W$_{4}$GaAlC$_{2}$ (No. 187) (under uniaxial strain of +1% in the [0001] direction, other dimensions fixed) was studied in PBEsol, where its mean distance to the nearest neighbour equals 2.283 Å, its shortest distance from W to its first shell of neighbours equals 2.119 Å and its longest distance from W to its first shell of neighbours equals 2.119 Å.